Calculated properties

F-Si(100) surface (2×1, 1 F on each dimer atom), etch step (*Si)2(*SiF)SiF + HF(g) → (*Si)2SiF2 + *SiHF (HF breaking the Si-Si dimer bond; doped with P; P in place of a subsurface Si, two bonds from the site), 1.18 nm² cell; RPBE//r²SCAN+rVV10 (remark: not checked against measurements; a state is metallic, and so sensitive to the k-mesh; for very heavy doping, and the dopant's effect is uncertain by about 0.1 eV); product energy relative to the separated reactants: -0.79 eV
a single Fe adatom on bare monoclinic HfO2(-111), unreacted with the surface; HSE06+D3(BJ)//r²SCAN+rVV10 (remark: the same calculation in r2SCAN+rVV10 missed its lab check; rests on an intact structure that is metastable against reacting with the surface); E$_b$ = E$_{slab}$ + E$_{atom}$ − E$_{slab}$+atom: 1.69 eV